First-principles data

Q: What does DD-PBE0 on HSE06 geometries give for a Hg_Al center in wurtzite aluminium nitride (#186) (charge +1, spin 1, about Cs symmetry, nucleus: Al with 4 N at 1.87 to 1.92 Å, 1.92 Å from the atom with the most spin)?
A: The quadrupole coupling constant CQ(²⁷Al) is 6.50 MHz and the N↑ − N↓ in the atom's Voronoi cell is 0.001 electrons.

Q: What does DD-PBE0 on HSE06 geometries give for F on O's site next to Zn on Al's site in α-Al2O3 (R-3c) (charge -1, spin 1/2, about C1 symmetry, nucleus: Al with 5 O at 1.83 to 2.00 Å, 3.27 Å from the atom with the most spin) (remark: this charge is never the stable one; the sign means little, as η is near 1)?
A: The quadrupole coupling constant CQ(²⁷Al) is -3.36 MHz.